O⁺ fragment ion production via e⁻ + ReO(NH2) → Re(NH2) + O⁺ + 2e⁻ in the gas phase by B2GP-PLYP-D3(BJ)//ωB97X-D3(BJ) (remark: not checked against measurements) → 0 K thermochemical limit for the reaction 20.61 eV
the gas-phase ion-pair formation e⁻ + InMe(SiMe3) → In(SiMe3)⁺ + CH3⁻ + e⁻ by PBE0-D3(BJ)//ωB97X-D3(BJ) (remark: not checked against measurements) → 0 K thermochemical limit for the reaction 7.72 eV
the gas-phase dissociative ionization e⁻ + Ni(EtCp)H → Ni(EtCp)⁺ + H + 2 e⁻ by PBE0-D3(BJ)//ωB97X-D3(BJ) (remark: not checked against measurements; a ground state's spin is unsure) → 0 K thermochemical limit for the reaction 9.38 eV
the gas-phase ion-pair formation e⁻ + HfF(OH)2 → Hf(OH)2⁺ + F⁻ + e⁻ by B2GP-PLYP-D3(BJ)//ωB97X-D3(BJ) (remark: not checked against measurements) → 0 K thermochemical limit for the reaction 9.86 eV
gas-phase dissociative ionization e⁻ + SiH2(NHtBu) → SiH(NHtBu)⁺ + H + 2 e⁻ by PBE0-D3(BJ)//ωB97X-D3(BJ) (remark: not checked against measurements) → 0 K thermochemical limit for the reaction 9.97 eV
gas-phase dissociative ionization e⁻ + MoCpCl(CO) → MoCp(CO) + Cl⁺ + 2 e⁻ by PBE0-D3(BJ)//ωB97X-D3(BJ) (remark: not checked against measurements; a ground state's spin is unsure) → 0 K thermochemical limit for the reaction 17.46 eV
dipolar dissociation (DD) channel e⁻ + SiOF(OH) → F⁻ + [SiO(OH)]⁺ + e⁻ (gas phase) by PBE0-D3(BJ)//ωB97X-D3(BJ) (remark: not checked against measurements) → 0 K thermochemical limit for the reaction 12.14 eV
electron-impact ion-pair formation from gas-phase TaF5(OH2) producing TaF5⁻ and H2O⁺ by B2GP-PLYP-D3(BJ)//ωB97X-D3(BJ) (remark: not checked against measurements) → 0 K thermochemical limit for the reaction 12.29 eV
gas-phase dissociative ionization e⁻ + AlMe(NH2)2 → AlMe(NH2)⁺ + NH2 + 2 e⁻ by B2GP-PLYP-D3(BJ)//ωB97X-D3(BJ) (remark: not checked against measurements) → 0 K thermochemical limit for the reaction 10.93 eV
gas-phase dissociative ionization e⁻ + P(vinyl) → P⁺ + C2H3 + 2 e⁻ by PBE0-D3(BJ)//ωB97X-D3(BJ) (remark: not checked against measurements) → 0 K thermochemical limit for the reaction 14.15 eV
electron-attachment-induced cleavage of vapor-phase RhHCl into neutral RhCl and the atomic hydrogen anion by CCSD(T)//ωB97X-D3(BJ) (remark: not checked against measurements) → 0 K thermochemical limit for the reaction 1.88 eV
gas-phase ion-pair formation e⁻ + GaHMe2 → GaHMe⁺ + CH3⁻ + e⁻ by ωB97M-V//ωB97X-D3(BJ) (remark: not checked against measurements) → 0 K thermochemical limit for the reaction 9.56 eV
the gas-phase dissociative electron attachment e⁻ + HfMeCl → HfMe + Cl⁻ by ωB97M-V//ωB97X-D3(BJ) (remark: not checked against measurements) → 0 K thermochemical limit for the reaction 1.59 eV
gas-phase dissociative ionization e⁻ + GeCl(NMe2) → Ge(NMe2)⁺ + Cl + 2 e⁻ by B2GP-PLYP-D3(BJ)//ωB97X-D3(BJ) (remark: not checked against measurements) → 0 K thermochemical limit for the reaction 10.57 eV
gas-phase ion-pair formation e⁻ + InCpMe → InMe⁺ + Cp⁻ + e⁻ by CCSD(T)//ωB97X-D3(BJ) (remark: not checked against measurements) → 0 K thermochemical limit for the reaction 6.80 eV
gas-phase dissociative ionization e⁻ + ZnEt2(SMe2) → ZnEt(SMe2)⁺ + C2H5 + 2 e⁻ by r2SCAN-D4//ωB97X-D3(BJ) (remark: not checked against measurements) → 0 K thermochemical limit for the reaction 7.60 eV
the gas-phase dissociative ionization e⁻ + AlCl2(dmp) → AlCl(dmp)⁺ + Cl + 2 e⁻, dmp: 3-dimethylaminopropyl by r2SCAN-D4//ωB97X-D3(BJ) (remark: not checked against measurements) → 0 K thermochemical limit for the reaction 10.69 eV
electron-attachment-induced cleavage of vapor-phase BiOF into neutral BiO and the atomic fluorine anion by B2GP-PLYP-D3(BJ)//ωB97X-D3(BJ) (remark: not checked against measurements) → 0 K thermochemical limit for the reaction 0.52 eV
gas-phase dissociative ionization e⁻ + MnMe(CO)4 → MnMe(CO)3⁺ + CO + 2 e⁻ by r2SCAN-D4//ωB97X-D3(BJ) (remark: not checked against measurements; a ground state's spin is unsure) → 0 K thermochemical limit for the reaction 9.54 eV
gas-phase ion-pair formation e⁻ + n-C5H12 → CH3CHCH2CH2CH3⁺ + H⁻ + e⁻, parent molecule: pentane by PBE0-D3(BJ)//ωB97X-D3(BJ) (remark: not checked against measurements) → 0 K thermochemical limit for the reaction 10.45 eV
the gas-phase dissociative ionization e⁻ + Ge(O)H2 → Ge(O)H⁺ (rearranged) + H + 2 e⁻ by B2GP-PLYP-D3(BJ)//ωB97X-D3(BJ) (remark: not checked against measurements) → 0 K thermochemical limit for the reaction 8.51 eV
e + BH2(CO) → H + BH(CO)+ + 2e (dissociative ionization, gas phase) by r2SCAN-D4//ωB97X-D3(BJ) (remark: not checked against measurements) → 0 K thermochemical limit for the reaction 13.14 eV
I⁺ fragment ion production via e⁻ + SiCl2I → SiCl2 + I⁺ + 2e⁻ in the gas phase by B2GP-PLYP-D3(BJ)//ωB97X-D3(BJ) (remark: not checked against measurements) → 0 K thermochemical limit for the reaction 11.72 eV
the gas-phase dissociative electron attachment e⁻ + Ir(CO)(CNMe) → Ir(CNMe)⁻ + CO, CNMe: methyl isocyanide by ωB97M-V//ωB97X-D3(BJ) (remark: not checked against measurements; unsure, as CCSD(T) disagrees; includes a large, rough spin-orbit shift) → 0 K thermochemical limit for the reaction 1.70 eV